DFT results

[HSE06 ΔSCF on r²SCAN geometries] indium zinc oxide (amorphous, 2 In per 1 Zn), O atom (neighbours In at 2.12 Å (which has 5 O), In at 2.18 Å (6 O), In at 2.22 Å (5 O), In at 2.23 Å (6 O); 2.38 Å from the defect) at an O vacancy (charge +2; the missing O was bonded to 3 In and 1 Zn; nearest metals Zn at 1.9 Å, In at 2.1 Å, In at 2.4 Å, In at 2.9 Å and In at 3.3 Å) (remark: not checked against measurements; a learned potential made the glass; includes a lasting rearrangement of the glass; without the cell's charged background, about 0.2 eV higher per unit of positive charge): O 1s chemical shift in binding energy, referenced to the average of all O sites in the defect-free film = 0.38 eV
[PBEsol ΔSCF on HSE06 geometries] Si(001) with an overlayer of SiO2, O atom (bonded to 1 B at 1.37 Å and 1 Si at 1.61 Å with an angle of 129°; bonded to the added B; 4.2 Å into the amorphous SiO2 from the interface) at a Si dangling bond (backed by three O) with B in place of the Si (charge 0; 3.3 Å into the amorphous SiO2 from the interface) in a stack (remark: atoms' shifts narrowly missed their lab check; one small model of the interface): defect-induced shift in the O 1s binding energy of the same atom = 0.25 eV, O 1s chemical shift due to initial-state effects, relative to the same atom in the defect-free system = 0.13 eV, final-state component of the O 1s CLS vs. the same atom in the defect-free cell = 0.12 eV
[r²SCAN ΔSCF] alpha-Al2O3 (R-3c), C dopant on an Al site complexed with a Ge dopant on an Al site, charge +2, atom: O with 1 C at 1.30 Å and 1 Al at 2.02 Å, 1.3 Å from the defect (remark: such values missed their lab check): O 1s BE shift vs. pristine crystal = 3.15 eV, initial-state contribution to the O 1s core-level shift relative to the perfect crystal = 3.24 eV, core-hole screening component of the oxygen 1s XPS chemical shift vs. the defect-free crystal = -0.09 eV
[PBEsol ΔSCF on r²SCAN+rVV10 geometries] dried amorphous SiO2, with strained, exposed Si and 1.4 free OH per nm², O atom (in C3H9HfO3; bonded to C and Hf; accepting an H bond from O; one of 2 alike) of reacted Hf(OMe)4 (split into C3H9HfO3 (on O and Si) and CH3O (on Si)), coverage 0.69 per nm² (remark: not checked against measurements; one small patch, and a learned potential made the glass; the surface is metastable, as it has a lower form; other products may be lower): ΔBE(O 1s) vs. O bonded to C and Hf in Hf(OMe)4(g) = -0.32 eV
[LAK ΔSCF on r²SCAN geometries] amorphous In-Ga-Zn-O (In:Ga:Zn = 1:3:2), O atom (neighbours Ga at 1.82 Å (which has 5 O), Zn at 1.91 Å (4 O), Zn at 2.07 Å (5 O)), pristine, quenched model 4 (remark: not checked against measurements; a learned potential made the glass): O 1s chemical shift in binding energy, referenced to the average of all O sites in the defect-free film = -0.88 eV
[HSE06 ΔSCF on r²SCAN+rVV10 geometries] ZrO2(-111) (monoclinic, clean surface), O atom (bonded to H and C, and to Zr of the surface; donating an H bond to O) of intact adsorbed EtOH, 0.75 nm⁻² coverage (remark: not checked against measurements): core-level O 1s binding-energy shift (relative to O bonded to H and C in gaseous EtOH) = -1.06 eV
[r²SCAN ΔSCF] amorphous In-Ga-Zn-O (In:Ga:Zn = 2:1:2), O atom (neighbours Ga at 1.81 Å (which has 4 O), In at 2.01 Å (4 O), Zn at 2.02 Å (4 O); 1.88 Å from the defect) at an O vacancy (charge +2; the missing O was bonded to 2 In, 1 Ga and 1 Zn; nearest metals Ga at 2.1 Å, Zn at 2.4 Å, In at 2.4 Å, In at 2.6 Å and Ga at 3.2 Å) (remark: not checked against measurements; a learned potential made the glass; without the cell's charged background, about 0.2 eV higher per unit of positive charge): O 1s chemical shift in binding energy, referenced to the average of all O sites in the defect-free film = 0.86 eV
[HSE06 ΔSCF] amorphous Al2O3 on an amorphous InGaZn4O7 substrate, O atom (bonded to 1 H at 0.96 Å, 1 Al at 1.90 Å and 1 In at 2.26 Å; bonded to the added H; 1.2 Å into the amorphous Al2O3 from the interface) at an O vacancy with added 2 H (charge +2; 0.1 Å into the amorphous Al2O3 from the interface) in a stack (remark: atoms' shifts narrowly missed their lab check; one small model of the interface; includes a wider rearrangement of the stack; atoms move off their sites; includes this model's interface dipole): O 1s core-level shift with respect to the mean binding energy in the interior of a-InGaZn4O7 without the defect = 2.06 eV